First-principles data

Q: What does r²SCAN give for Sr2Mg2Zn (#15)?
A: The second-order elastic constant C46 is 2.5 GPa.

Task: estimate the r²SCAN result for Zr3PdPt2In2Al (#38).
Answer: second-order elastic constant C44 73.4 GPa, second-order elastic constant C55 84.3 GPa and second-order elastic constant C66 83.9 GPa

Q: What does r2SCAN+U give for Mn2P5O16 (#13)?
A: The second-order elastic constant C46 is 7.4 GPa.

Q: What does r2SCAN+rVV10 give for C16H20AuN4NaO4S6 (#2)?
A: The second-order elastic constant C45 is 0.1 GPa, the second-order elastic constant C46 is -2.6 GPa and the second-order elastic constant C56 is -3.0 GPa.